Calculated properties

[DFT (PBE)] Sc2Ni3Be14 [R-3m]: net magnetic moment μ = 0.00 μB per atom
[r2SCAN meta-GGA] Mn2SiO4 [Pmn21]: net magnetic moment μ = 0.00 μB per atom